With r2SCAN with semicore states, we obtain for the 24 In atoms in a-InGaZnO4 at a low density of 5.53 g/cm³ (defect-free, quenched sample 6) (remark: such values missed their lab check, which had only other elements; a learned potential made the glass) a ¹¹⁵In C_Q magnitude averaged over all sites of 216 MHz, an average absolute nuclear quadrupole coupling constant (C_Q) of ¹¹⁵In for the 3 sites with 4-fold oxygen coordination of 181 MHz, an average absolute nuclear quadrupole coupling constant (C_Q) of ¹¹⁵In for the 11 sites with 5-fold oxygen coordination of 229 MHz and an average absolute nuclear quadrupole coupling constant (C_Q) of ¹¹⁵In for the 10 sites with 6-fold oxygen coordination of 212 MHz.